First-principles data

Crystal, Space group, Theory, Remark, Energy of mixing from Pd2Si and Ni2Si in the P-62m structure [meV/atom]
Ni5PdSi3, Amm2, DFT-PBEsol, doubtful: the cell and its end members may not have kept one structure, 47.87
Pd5NiSi3, "Amm2, #38", MACE-MPA-0 (machine-learned potential), doubtful: the cell and its end members may not have kept one structure, 49.80